RhPdO2 delafossite(10-11) by r2SCAN -> work function 5.63 eV
IrTm(110) (space group Pm-3m, No. 221) by r2SCAN -> work function 3.96 eV
Pd5CuSe8(100) (space group C2/m, No. 12) by r2SCAN -> work function 5.62 eV
VBaN2(010) (space group Cmce, No. 64) by r2SCAN+rVV10 -> work function 2.16 eV
AgLa4Te3(121) (space group P2/c, No. 13) by r2SCAN -> work function 2.93 eV
Al12Sr(001) (space group I4/mmm, No. 139) by r2SCAN -> work function 3.98 eV
Ag2PtSe(010) (space group Cmcm, No. 63) by RPBE -> work function 4.35 eV
Hf3Si(120) (space group P42/n, No. 86) by r2SCAN -> work function 3.75 eV
NaPt4Si4 (space group I422), (100) surface by r2SCAN -> work function 3.73 eV
Al8Ge (space group I4/mmm), (411) surface by r2SCAN -> work function 4.21 eV
Ti2Zn3 (space group P4/m), (121) surface by r2SCAN -> work function 4.22 eV
tetragonal V5Si3(210) by r2SCAN -> work function 4.34 eV
YZr5N4 (space group C2/m), (401) surface by r2SCAN -> work function 3.42 eV
BaPd5As2 (space group Immm), (101) surface by RPBE -> work function 4.00 eV
AuPdY(130) (space group Cmcm, No. 63) by r2SCAN -> work function 3.69 eV
GaZn3Zr2(102) (space group Fmmm, No. 69) by r2SCAN -> work function 4.10 eV
tetragonal Fe2B(312) (space group I4/mcm, No. 140) by RPBE -> work function 4.42 eV; vs experimental value: Fe2B (I4/mcm): work function = 3.3 eV
Al2Mg5Sr(103) (space group Immm, No. 71) by r2SCAN -> work function 3.83 eV
AlMo2C MAX phase(10-10) by r2SCAN -> work function 4.24 eV
hexagonal Laves phase Os2Y(10-12) by r2SCAN+rVV10 -> work function 3.60 eV
TiTe3 (space group P21/m), (10-1) surface by r2SCAN+D4 -> work function 4.52 eV
Ta3HfC4(021) (space group Cmmm, No. 65) by r2SCAN -> work function 3.37 eV
As3TeSe2 (space group P-3m1), (0001) surface by rev-vdW-DF2 -> work function 4.47 eV
bcc Ba(310) by r2SCAN+rVV10 -> work function 2.35 eV; vs experimental value: Ba (Im-3m): work function = 2.52 eV (thermionic)
Zn4Ni3Li2(10-13) (space group P-3m1, No. 164), ISPIN = 1 by r2SCAN -> work function 4.17 eV
Sc6CN2 (space group C2/m), (100) surface by r2SCAN -> work function 2.69 eV
Bi2Pb2La(010) (space group Cmcm, No. 63) by r2SCAN+rVV10 -> work function 3.68 eV
Ir4MnV3(111) (space group Cmmm, No. 65) by r2SCAN -> work function 4.56 eV
Ga8Cu3Lu3(001) (space group Immm, No. 71) by r2SCAN -> work function 3.77 eV
Sn3AgPr5(0001) (space group P63/mcm, No. 193) by r2SCAN+rVV10 -> work function 2.93 eV
MnP-type RhAs(011) by PBEsol -> work function 4.84 eV
ThGe2(130) (space group Cmmm, No. 65) by r2SCAN+rVV10 -> work function 3.99 eV